{"formula": "the aqueous equilibrium [Cr(C3H3O4)(H2O)4]²⁺ ⇌ [Cr(C3H2O4)(H2O)4]⁺ + H⁺", "case": "ligand, in any protonation state: malonate", "xc": "PBE0-D3(BJ)/SMD//B3LYP-D4 with no outer waters and a literature proton hydration energy", "remark": "the same calculation in ωB97M-V/SMD missed its lab check; the method's mean absolute error on like measurements is 4.1 log units", "pKa (25 °C)": -5.1}
{"formula": "aqueous deprotonation reaction [Ba(NO3)(H2O)8]⁺ → [Ba(NO3)(OH)(H2O)7] + H⁺", "case": "ligand, in any protonation state: nitrate", "xc": "ωB97M-V/SMD//B3LYP-D4 with no outer waters and a literature proton hydration energy", "remark": "this method missed its lab check; the method's mean absolute error on like measurements is 4.1 log units", "pKa (25 °C)": 17.8, "standard Gibbs free energy of reaction at 25 °C [kJ/mol]": 101.3}
{"formula": "ionization of neutral Co(CH2N5)2(H2O)4 in water yielding the Co(CH2N5)2(OH)(H2O)⁻ anion, H⁺ and 2 H2O", "case": "ligand, in any protonation state: 5-aminotetrazolate", "xc": "r2SCAN-D4/SMD//B3LYP-D4 with 12 explicit outer waters", "remark": "the same calculation in ωB97M-V/SMD missed its lab check; the method's mean absolute error on like measurements is 2.6 log units", "pKa (25 °C)": 6.8}
{"formula": "the aqueous equilibrium [TeO(C2H3O2)(OH)4]⁻ ⇌ [TeO2(C2H3O2)(OH)3]²⁻ + H⁺", "case": "ligand, in any protonation state: acetate", "xc": "r2SCAN-D4/SMD//B3LYP-D4 with no outer waters and a literature proton hydration energy", "remark": "the same calculation in ωB97M-V/SMD missed its lab check; the method's mean absolute error on like measurements is 4.0 log units", "pKa (25 °C)": 14.2}
{"formula": "loss of H⁺ and H2O from [Ce(C2H6O7P2)(OH)(H2O)5]⁺ to give [Ce(C2H5O7P2)(OH)(H2O)4] in water", "case": "ligand, in any protonation state: 1-hydroxyethane-1,1-diphosphonate", "xc": "PBE0-D3(BJ)/SMD//B3LYP-D4 with no outer waters and a literature proton hydration energy", "remark": "the same calculation in ωB97M-V/SMD missed its lab check; the method's mean absolute error on like measurements is 4.1 log units", "pKa (25 °C)": 3.3}
{"formula": "reaction [TaOF2(OH)2(H2O)]⁻(aq) ⇌ [TaOF2(OH)3]²⁻(aq) + H⁺(aq)", "xc": "ωB97M-V/SMD//B3LYP-D4 with 12 explicit outer waters", "remark": "this method missed its lab check; the method's mean absolute error on like measurements is 1.6 log units", "pKa (25 °C)": 8.6, "standard Gibbs free energy of reaction at 25 °C [kJ/mol]": 49.1}
{"formula": "aqueous-phase deprotonation step [Hg(C3H3O4)(OH)(H2O)2] → [Hg(C3H2O4)(OH)(H2O)]⁻ + H2O + H⁺", "case": "ligand, in any protonation state: malonate", "xc": "r2SCAN-D4/SMD//B3LYP-D4 with no outer waters and a literature proton hydration energy", "remark": "the same calculation in ωB97M-V/SMD missed its lab check; the method's mean absolute error on like measurements is 4.0 log units", "pKa (25 °C)": 3.0}
{"formula": "reaction [Ru(C10H12N2O8)(H2O)]⁻(aq) ⇌ [Ru(C10H12N2O8)(OH)]²⁻(aq) + H⁺(aq)", "case": "ligand, in any protonation state: ethylenediaminetetraacetate", "xc": "PBE0-D3(BJ)/SMD//B3LYP-D4 with 12 explicit outer waters", "remark": "the same calculation in ωB97M-V/SMD missed its lab check; the method's mean absolute error on like measurements is 2.2 log units; a structure keeps a stray imaginary mode", "pKa (25 °C)": 7.4}